{"compound": "hydroxylated anatase TiO2(001), with 4.7 terminal OH per nm²", "system": "N atom (bonded to O of the surface) of reacted NF3 (split into NO (with O from the slab, with no bond to the surface) and 3 × F (on Ti)), coverage 0.78 per nm²", "method": "r²SCAN+rVV10", "remark": "the real surface's full reconstruction is left out; other products may be lower", "nitrogen–oxygen bond distance to the surface [Å]": 1.09, "height h above the top non-H atom of the adsorbate-free slab [Å]": 1.2}
{"compound": "a bilayer of HfSSe (Se-Hf-S from the bottom) on ZrS2 in AbC BaC stacking", "system": "sites lettered from the bottom, anions in capitals, strained to a common lattice", "method": "rev-vdW-DF2", "remark": "not checked against measurements; sensitive to the choice of valence shells", "total energy minus that of the AbC AcB-stacked structure [meV per unit cell]": 5.64, "spacing of the atomic planes bounding the van der Waals gap [Å]": 3.063}
{"compound": "the gas-phase addition RuO4 + GeH4 → RuO2(GeH3O)(OH)", "method": "ωB97X-D3(BJ)", "Ru partial charge in the first reactant (Hirshfeld scheme) [e]": 1.07, "bond distance d(H–Ge) (reactant 2, reacting bond) [Å]": 1.53, "H-Ge Mayer BO (reacting bond, reactant 2)": 0.96}
{"compound": "polar orthorhombic (Pca21) Hf0.5Zr0.5O2 with Sr on 3.12% of the cation sites and compensating vacancies on 1.56% of the O sites", "system": "film orientation (001), +2% biaxial strain, single quasi-random Zr16Hf15SrO63 supercell, lowest unconstrained path located for switching 32 formula units", "method": "r²SCAN+rVV10", "volume per cation at the transition state [Å³]": 34.94, "calculated bandgap (at the transition state) [eV]": 4.00}
{"compound": "interstitial H in amorphous InGaZnO4 (cooled at 3 K/ps)", "system": "168-atom sample no. 6", "method": "HSE06 (relaxed in HSE06) + transition-state theory with r²SCAN prefactors", "remark": "a learned potential made the glass; the activation energy is too high, to judge by measurements", "activation energy for defect diffusion (charge +1, 100–400 °C) [eV]": 1.31, "log10 of the diffusion prefactor in cm²/s (charge +1, 100 to 400 °C)": -1.6}
{"compound": "a-SiO2 slab with a surface OH concentration of 4.1 per nm²", "system": "reaction O-H* + O-P(NMe2)2* → (O)2P(NMe2)* + HNMe2 (later ligand exchange; following O-H* + P(NMe2)3 → O-P(NMe2)2* + HNMe2; the grafted P is bonded to one O of the surface), lateral cell size 1.45 nm²", "method": "transition-state theory on HSE06-D3(BJ)//r²SCAN+rVV10 with a CCSD(T) cluster correction", "remark": "r2SCAN+rVV10 missed its lab check on barriers; a lower path may exist; one patch of a glass that a learned potential made", "common logarithm of the barrier-crossing rate coefficient in s⁻¹ at 100 °C": -5.3, "common logarithm of the barrier-crossing rate coefficient in s⁻¹ at 200 °C": -1.2, "common logarithm of the barrier-crossing rate coefficient in s⁻¹ at 300 °C": 1.4, "common logarithm of the barrier-crossing rate coefficient in s⁻¹ at 400 °C": 3.3}
{"compound": "amorphous oxide of In and Zn in the atomic ratio 1:1", "system": "O atom (bonded to 2 In and 2 Zn at 1.94 to 2.10 Å), defect-free, melt-quenched sample 6", "method": "r2SCAN", "remark": "such values missed their lab check; a learned potential made the glass", "C_Q(¹⁷O) [MHz]": -2.08, "electric-field-gradient (EFG) asymmetry η": 0.66}
{"compound": "bare (111)-oriented aluminum surface", "system": "ordered monolayer of the sulfonic acid C10H5F17O3S (R-SO3H → RSO3* + ½ H2, R = 1H,1H,2H,2H-perfluorodecyl), 2.9 molecules per square nanometre, with 1 in the computational cell", "method": "BEEF-vdW on rev-vdW-DF2 geometries", "remark": "this kind of calculation missed its lab check; such changes were mostly too negative; a thicker slab binds a little more weakly", "work function shift relative to the uncoated surface [eV]": 0.17}
{"compound": "(Ca, Nb)-codoped t-ZrO2 (P42/nmc) with dopants on 6.25% and 12.5% of cation sites, respectively", "system": "zero external stress, random alloy modelled by one Zr26Nb4Ca2O64 SQS", "method": "PBEsol", "remark": "not checked against measurements; the cell is held, and may deform if free", "⟨ε∞⟩": 5.63}
{"compound": "the reaction CH3CH(CH3)N* → CH3CH(CH2)N* + H* on Co/Si-terminated CoSi2(110)", "method": "RPBE//rev-vdW-DF2", "remark": "not checked against measurements", "reaction energy at infinite separation of the adsorbed species [eV]": 0.69}
{"compound": "(Si, Sn)-codoped t-HfO2 (P42/nmc) with dopants on 3.12% and 3.12% of cation sites, respectively", "system": "zero external stress, random alloy modelled by one Hf30SiSnO64 SQS", "method": "r²SCAN+rVV10", "remark": "this method missed its lab check; the tetragonal cell is distorted, and is tetragonal only on average", "ΔE vs. Pca2_1 [meV per formula unit]": 16.8}
{"compound": "wurtzite aluminum nitride", "system": "Ru_Al, charge 0, spin 1/2, about C1 symmetry, nucleus: Al with 4 N at 1.88 to 1.91 Å, 3.21 Å from the atom with the most spin", "method": "HSE06", "²⁷Al quadrupolar coupling constant [MHz]": 3.06, "EFG asymmetry (Vxx − Vyy)/Vzz": 0.36, "net spin within the atom's Voronoi cell [electrons]": 0.003, "s contribution to the site's PAW-sphere spin magnetisation [electrons]": 0.001, "p-orbital spin population in the atom's PAW sphere [electrons]": 0.001, "Nd↑ − Nd↓ in the atom's PAW sphere [electrons]": 0.001}
{"compound": "zircon-type hafnium silicate", "system": "(P_Si–Ti_Hf) defect complex, ground-state structure at each charge state q", "method": "HSE06", "remark": "not checked against measurements", "relaxation volume in charge state -1 with the Fermi level at the valence band maximum [Å³]": 3.3, "Ω_rel for q = -1 with EF at the conduction-band minimum [Å³]": -0.6}
{"compound": "β-Ga2O3", "space_group": "C2/m", "system": "Ta on Ga's site, charge +1, spin 1/2, on the Ga site with 6 O at a mean 2.00 Å, about Cs symmetry, nucleus: Ta with 6 O at 1.97 to 2.14 Å, part of the defect and with the most spin", "method": "DD-PBE0 on HSE06 geometries", "remark": "transition-metal guests' couplings missed their lab check; sensitive to the k-mesh; rough, as it's sensitive to the k-mesh; the orbital term is left out, and may be large; the isotropic part lacks core polarization", "¹⁸¹Ta anisotropic hyperfine parameter b (A∥ = a + 2b) [MHz]": -75.0}
{"compound": "CH2* on hfac-precovered Ir(111) (1.9 hfac/nm²)", "system": "1.61 nm² cell, hfac: hexafluoroacetylacetonate", "method": "rev-vdW-DF2", "net atoms-in-molecules (AIM) charge of the adsorbate [e]": -0.15, "work function shift upon adsorption [eV]": -0.07, "highest-frequency harmonic mode of the adsorbate [cm⁻¹]": 2988}
{"compound": "amorphous In2O3", "system": "O atom (bonded to 4 In at 2.12 to 2.24 Å), defect-free, quenched sample 6", "method": "HSE06 on r²SCAN geometries", "remark": "such values missed their lab check; a learned potential made the glass; the sign means little, as η is near 1", "C_Q(¹⁷O) [MHz]": 2.45}
{"compound": "abstraction reaction Ga(C2H5)3 + Cl → Ga(CH3CH)(C2H5)2 + HCl in the gas phase", "method": "transition-state theory with Eckart tunneling on PW6B95-D3(BJ)//ωB97X-D3(BJ)", "remark": "in ωB97M-V at 300 °C it's limited by collisions, so only an upper bound; overstated, as the saddle lies below the reactants; the pair may be trapped as a complex", "log₁₀[k∞(100 °C)/(cm³ molec⁻¹ s⁻¹)]": -9.4, "log₁₀[k∞(200 °C)/(cm³ molec⁻¹ s⁻¹)]": -9.3, "log₁₀[k∞(300 °C)/(cm³ molec⁻¹ s⁻¹)]": -9.3, "log₁₀[k∞(400 °C)/(cm³ molec⁻¹ s⁻¹)]": -9.3}
{"compound": "rutile SnO2", "space_group": "P42/mnm", "system": "Ni on Sn's site, charge -1, spin 3/2, about D2h symmetry, nucleus: Sn with 6 O at 2.06 to 2.07 Å, 5.74 Å from the atom with the most spin, mean of 8 alike", "method": "DD-PBE0 on HSE06 geometries", "remark": "the ground state is unsure; the isotropic part lacks core polarization", "isotropic ¹¹⁹Sn hyperfine coupling constant A_iso [MHz]": 1.95, "¹¹⁹Sn dipolar hyperfine coupling T (A∥ = a_iso + 2T) [MHz]": -0.15}
{"compound": "molybdenum mononitride (MoN)", "space_group": "Pnma", "system": "Cl bound to the N vacancy, Cl adjacent to 6 Mo and 7 N, including the cost of creating the vacancy, HCl as Cl source with H2 as by-product, elemental reservoir for the removed N", "method": "r²SCAN+rVV10 on rescaled r²SCAN geometries", "remark": "not checked against measurements; the defect's cell may have distorted, which slightly raises its energy", "dissolution energy neglecting zero-point vibrations [eV]": 4.64, "ZPE-corrected solution energy (ZPE from r2SCAN) [eV]": 4.66}
{"compound": "amorphous oxide of In and Zn in the atomic ratio 1:2", "system": "O atom (neighbours Zn at 1.96 Å (which has 4 O), Zn at 1.98 Å (4 O), In at 2.14 Å (5 O), In at 2.46 Å (5 O); 3.73 Å from the defect) at an O vacancy (charge +2; the missing O was bonded to 5 Zn; nearest metals Zn at 2.0 Å, Zn at 2.1 Å, Zn at 2.1 Å, Zn at 2.5 Å and Zn at 2.5 Å)", "method": "r²SCAN with a full core hole", "remark": "such values missed their lab check; a learned potential made the glass; includes a lasting rearrangement of the glass", "O K-edge onset energy relative to that of the same atom in the defect-free cell [eV]": -0.05, "centre-of-gravity shift of the O K-edge absorption spectrum with respect to the same atom in the defect-free cell [eV]": -0.25}
{"compound": "bare GeO2(110) in the rutile structure", "system": "ordered monolayer of C6H6O (R-OH → RO* + H*, R = phenyl, H* on a surface anion), 3.74 molecules per square nanometre, with 2 in the computational cell", "method": "rev-vdW-DF2", "remark": "sensitive to the slab's thickness", "average number of bonds between adsorbate and surface, Nb [per molecule]": 1, "bond length ⟨r(O_mol–Ge_surf)⟩ [Å]": 1.92}
{"compound": "near-interface Ga_As in an Al2O3/GaAs(001) stack with an As-terminated GaAs surface", "system": "3.4 Å into the GaAs from interface 2, the lower As-terminated (001) face of GaAs against Al2O3, at a site bonded to 4 Ga", "method": "HSE06", "remark": "one site in one model; this method missed its lab check", "Franck–Condon (vertical) charge transition level, -1 → -2, above the GaAs valence band edge [eV]": 1.11, "E_relax after vertical transition (-1 → -2) [eV]": 0.30, "Franck–Condon (vertical) charge transition level, -2 → -1, above the GaAs valence band edge [eV]": 0.54, "E_relax after vertical transition (-2 → -1) [eV]": 0.27, "total mass-weighted displacement, -1/-2 [amu^½ Å]": 3.1}
{"compound": "TiB2", "space_group": "P6/mmm", "system": "Cl migration by the interstitial mechanism, in the fastest direction, within the (001) plane, under 1 bar of Cl2, as if the solution stayed dilute and no compound formed", "method": "r²SCAN+rVV10 + harmonic transition-state theory on rescaled r²SCAN geometries and vibrations", "remark": "not checked against measurements; one hop wasn't confirmed by a DFT saddle, so a barrier may be higher", "log10 P (permeability in atoms/m/s, T = 100 °C)": -159.2, "log10 P (permeability in atoms/m/s, T = 400 °C)": -80.5, "log10 P (permeability in atoms/m/s, T = 800 °C)": -44.0}
{"compound": "slab model of the orthorhombic Pca21 HfO2 (100) surface (free-standing, 6 cation layers)", "system": "polar axis [001], bare (1×2) slab, 2 Lu on Hf sites and 1 oxygen vacancy per 51 Å², dopants in the 2nd cation layer", "method": "PBEsol on r²SCAN+rVV10 geometries", "remark": "not checked against measurements", "Lu solution energy with bixbyite Lu2O3 as source and monoclinic HfO2 as sink [eV per Lu]": 0.395, "doping-induced change in the vacuum level difference (dopant-side surface minus opposite surface) [eV]": -0.39}
{"compound": "[Fe(C3H3O4)(H2O)5]⁺ in aqueous solution", "system": "octahedral, quintet, ligand bound by 1 carboxyl O, protonated at carboxyl O; ligand, in any protonation state: malonate", "method": "ωB97M-V/SMD//B3LYP-D4 with no outer waters", "HOMO level [eV]": -8.625, "LUMO energy level (E_LUMO, potentially a diffuse state) [eV]": 0.459, "continuum solvation free energy ΔG_solv [kJ mol⁻¹]": -363.2, "magnitude of the dipole moment with the center of mass as origin [D]": 15.30}
{"compound": "an extra Ga atom in amorphous ZrO2", "system": "charge +3, Fermi level at mid-gap, mean over cells' lowest sites", "method": "PBEsol on r²SCAN geometries", "remark": "not checked against measurements; a learned potential made the glass", "E_sol (ref. bulk Ga) [eV]": -1.51, "dissolution energy with respect to a free Ga atom [eV]": -4.57}
{"compound": "NbCl5(ads) on NbSi2(10-12) (Si-term., 6.5 CH3/nm² preadsorbed)", "system": "lateral cell area: 1.53 nm²", "method": "rev-vdW-DF2", "remark": "the surface itself rearranges; includes a transfer of charge that depends on the cell, and is probably overstated; may include a further rebuilding of the surface", "longest Nb-Cl bond length in the adsorbate [Å]": 2.37}
{"compound": "W", "space_group": "Pm-3n", "system": "S trapped at a vacancy, the lowest of the inequivalent W sites, S next to 8 W", "method": "PBEsol on rescaled r²SCAN geometries", "remark": "not checked against measurements", "binding energy Eb between the vacancy and the S interstitial (zero-point vibrations omitted, positive if binding is favourable) [eV]": 5.72, "energy released when the vacancy captures an interstitial S atom (positive if exothermic, with r²SCAN zero-point correction) [eV]": 5.76}
{"compound": "hydroxylated Al2O3(0001) of the α phase, with 15.3 bridging OH groups per nm²", "system": "reaction O-H* + Nb(OEt)5 → O-Nb(OEt)4* + EtOH (first ligand exchange), lateral cell size 1.37 nm²", "method": "r²SCAN+rVV10", "remark": "not checked against measurements", "energy of adsorption of the unreacted species (exothermic taken as negative) [eV]": -2.02, "E_rxn (non-interacting reactants to non-interacting products) [eV]": -0.40, "reaction energy ΔE at the best site sampled, with reactants and products at infinite separation [eV]": -1.24, "ΔE (separated reactants → adsorbed products, before desorption) [eV]": -1.99, "E_des of the gas-phase product [eV]": 1.59}
{"compound": "tantalum nitride (TaN)", "space_group": "Fm-3m", "system": "free-standing (100) slab, 0.88 nm thick,, number of atomic layers N = 4", "method": "RPBE on rescaled r²SCAN geometries", "remark": "not checked against measurements", "energy per atom relative to the bulk crystal at 0 K [eV/atom]": 0.096, "energy relative to bulk, normalised to the nominal surface area (T = 0 K) [J/m2]": 0.62}
{"compound": "BPSG (Si28B6P4O75 model, Si:B:P = 14:3:2)", "system": "reaction Si-O + HCl → Si-Cl + H-O of one molecule with one Si-O bond, min. found across such bonds", "method": "rev-vdW-DF2 on r²SCAN+rVV10 geometries", "remark": "barely checked against measurements; the glass is a bond-switching model; probably about 0.2 eV too low, to judge by coupled cluster on molecules; a higher saddle may lie on the way", "barrier height ΔE‡ relative to the infinitely separated molecule and glass [eV]": 0.71}
{"compound": "oxygen vacancy in amorphous In–Si–O (In:Si = 14:1)", "system": "EF at the CBM, referenced to ½O2", "method": "DD-PBE0", "remark": "a learned potential made the glass; not checked against measurements", "standard deviation of the formation energy over sites, charge state +2 [eV]": 0.71}